Calculations on Sc,H-codoped polar orthorhombic ZrO$_{2}$ (Pca2₁) with Sc on 3.12% of cation sites and H on 1.56% of anion sites (0 GPa, one Zr$_{31}$ScO$_{63}$H quasirandom supercell, spatially uniform +P to −P switching, cross-plane oxygen motion through Pbcm) with r2SCAN+rVV10 (remark: not checked against measurements) yield a ΔE$_{sw}$ (switching barrier) of 126.1 meV per formula unit, an energy of the polarization-reversed state with respect to the starting state, for a fixed dopant arrangement of 0.0 meV per formula unit and a spontaneous polarization P$_{s}$ (half the switched charge along c) of 65.9 μC/cm2. With DFT-LDA, we obtain for wurtzite AlN with Y on 8.33% of the cation sites ((0001) film at -1% biaxial strain, one quasi-random Al44Y4N48 cell, lowest unconstrained path found for polarization reversal in 48 formula units) (remark: not checked against measurements) a ΔE$_{sw}$ (switching barrier) of 77.2 meV per formula unit. Calculations on polar orthorhombic (Pca21) Hf0.5Zr0.5O2 with Ca on 6.25% of the cation sites and compensating vacancies on 3.12% of the O sites ((001) film at -2% biaxial strain, one quasi-random Hf15Zr15Ca2O62 cell, uniform polarization reversal with the polar and spacer layers swapping roles) with DFT-LDA (remark: not checked against measurements) yield a ΔE$_{sw}$ (switching barrier) of 58.8 meV per formula unit, an energy of the polarization-reversed state with respect to the starting state, for a fixed dopant arrangement of 57.5 meV per formula unit and a spontaneous polarization P$_{s}$ (half the switched charge along c) of 50.1 μC/cm2. Calculations on Hf$_{0.75}$Zr$_{0.25}$O$_{2}$:Ga (Pca2₁, 6.25% cation-site substitution, 1.56% of O sites vacant for charge balance) (zero stress, single Hf$_{23}$Zr$_{7}$Ga$_{2}$O$_{63}$ SQS cell, homogeneous polarization switching with polar and spacer layers interchanged) with HSE06 on r2SCAN+rVV10 geometries (remark: not checked against measurements; the band's highest image may be no saddle; may be too low, as this method's own top may lie elsewhere; another path to the same state is lower) yield a ΔE$_{sw}$ (switching barrier) of 29.6 meV per formula unit. With DFT-LDA, we obtain for wurtzite GaN doped with 33.3% Gd on the cation sites ((0001) layer, 0% biaxial strain, one quasi-random Ga$_{32}$Gd$_{16}$N$_{48}$ structure, lowest polarization-inversion path found with no constraint on the path, 48 formula units) (remark: not checked against measurements) a ΔE$_{sw}$ (switching barrier) of 53.1 meV per formula unit. Calculations on wurtzite AlN with Si on 6.25% of the cation sites and compensating vacancies on 2.08% of the cation sites ((0001) film at +1% biaxial strain, one quasi-random Al44Si3N48 cell, uniform polarization reversal through the layered hexagonal structure) with DFT-LDA (remark: not checked against measurements) yield a ΔE$_{sw}$ (switching barrier) of 305.6 meV per formula unit, an energy of the polarization-reversed state with respect to the starting state, for a fixed dopant arrangement of -0.3 meV per formula unit and a spontaneous polarization P$_{s}$ (half the switched charge along c) of 132.6 μC/cm2. Calculations on ZrO$_{2}$:In (Pca2₁, 6.25% cation-site substitution, 1.56% of O sites vacant for charge balance) ((111) layer, +2% biaxial strain, one quasi-random Zr$_{30}$In$_{2}$O$_{63}$ structure, lowest polarization-inversion path found with no constraint on the path, 32 formula units) with DFT-LDA (remark: not checked against measurements; its saddle is one of uniform reversal) yield a ΔE$_{sw}$ (switching barrier) of 11.7 meV per formula unit. Calculations on ZrO$_{2}$:Er (Pca2₁, 6.25% cation-site substitution, 1.56% of O sites vacant for charge balance) ((111)-oriented film at -2% epitaxial strain, biaxial, one Zr$_{30}$Er$_{2}$O$_{63}$ special quasirandom structure, uniform switching in which polar layers become spacers and vice versa) with DFT-LDA (remark: not checked against measurements) yield a ΔE$_{sw}$ (switching barrier) of 29.4 meV per formula unit, an energy of the polarization-reversed state with respect to the starting state, for a fixed dopant arrangement of 19.8 meV per formula unit and a spontaneous polarization P$_{s}$ (half the switched charge along c) of 54.6 μC/cm2. Calculations on Y/Ta co-substituted Pca2₁ HfO$_{2}$ (Y on 6.25% of cation sites, Ta on 6.25% of cation sites) (Hf$_{28}$Y$_{2}$Ta$_{2}$O$_{64}$ SQS (one configuration), (001) film strained biaxially by 0%, collective polarization reversal, anions crossing the cation planes, Pbcm-mediated) with DFT-LDA (remark: not checked against measurements) yield a ΔE$_{sw}$ (switching barrier) of 161.2 meV per formula unit, an energy of the polarization-reversed state with respect to the starting state, for a fixed dopant arrangement of 0.0 meV per formula unit and a spontaneous polarization P$_{s}$ (half the switched charge along c) of 67.5 μC/cm2. Calculations on Hf$_{0.5}$Zr$_{0.5}$O$_{2}$:La (Pca2₁, 12.5% cation-site substitution, 3.12% of O sites vacant for charge balance) (Hf$_{14}$Zr$_{14}$La$_{4}$O$_{62}$ SQS (one configuration), (001) film strained biaxially by 0%, collective polarization reversal, anions crossing the cation planes, Pbcm-mediated) with GGA-PBEsol (remark: not checked against measurements; includes an atom's hop to another site) yield a ΔE$_{sw}$ (switching barrier) of 173.0 meV per formula unit, an energy of the polarization-reversed state with respect to the starting state, for a fixed dopant arrangement of 50.8 meV per formula unit and a spontaneous polarization P$_{s}$ (half the switched charge along c) of 74.4 μC/cm2. Calculations on HfO$_{2}$:Ag (Pca2₁, 6.25% cation-site substitution, 4.69% of O sites vacant for charge balance) (no applied stress, one quasirandom Hf$_{30}$Ag$_{2}$O$_{61}$ supercell, lowest-energy route found for polarity inversion of 32 f.u., path unconstrained) with DFT-LDA (remark: not checked against measurements) yield a ΔE$_{sw}$ (switching barrier) of 17.6 meV per formula unit. With DFT-LDA, we obtain for wurtzite AlN with Zn on 8.33% of the cation sites and Sn on 8.33% of the cation sites (stress-free, one quasi-random Al40Zn4Sn4N48 cell, lowest unconstrained path found for polarization reversal in 48 formula units) (remark: not checked against measurements) a ΔE$_{sw}$ (switching barrier) of 94.4 meV per formula unit. With r2SCAN+rVV10, we obtain for polar orthorhombic (Pca21) ZrO$_{2}$ with Al on 6.25% of the cation sites and compensating vacancies on 1.56% of the O sites, with the dopants filling adjacent cation planes in turn, normal to the polar phase's b axis (Zr$_{30}$Al$_{2}$O$_{63}$ cell relaxed to zero stress, P reversal in 32 f.u., lowest-energy path obtained with no constraints imposed) (remark: not checked against measurements) a ΔE$_{sw}$ (switching barrier) of 6.4 meV per formula unit. Calculations on Sr/W co-substituted Pca2₁ HfO$_{2}$ (Sr on 3.12% of cation sites, W on 3.12% of cation sites) (zero pressure, single Hf$_{30}$SrWO$_{64}$ SQS realization, uniform (no nucleation or domain walls) switching through the tetragonal phase) with DFT-LDA (remark: not checked against measurements; probably an upper bound; the tetragonal structure is distorted) yield a ΔE$_{sw}$ (switching barrier) of 66.4 meV per formula unit. With HSE06 on r2SCAN+rVV10 geometries, we obtain for Ge/Sn co-substituted Pca2₁ ZrO$_{2}$ (Ge on 6.25% of cation sites, Sn on 6.25% of cation sites) (zero stress, single Zr$_{28}$Ge$_{2}$Sn$_{2}$O$_{64}$ SQS cell, homogeneous polarization switching with polar and spacer layers interchanged) (remark: not checked against measurements) a ΔE$_{sw}$ (switching barrier) of 8.0 meV per formula unit. With r²SCAN, we obtain for HfO$_{2}$:La (Pca2₁, 6.25% cation-site substitution, 1.56% of O sites vacant for charge balance) ((001) layer, -1% biaxial strain, one quasi-random Hf$_{30}$La$_{2}$O$_{63}$ structure, lowest polarization-inversion path found with no constraint on the path, 32 formula units) (remark: not checked against measurements) a ΔE$_{sw}$ (switching barrier) of 33.5 meV per formula unit.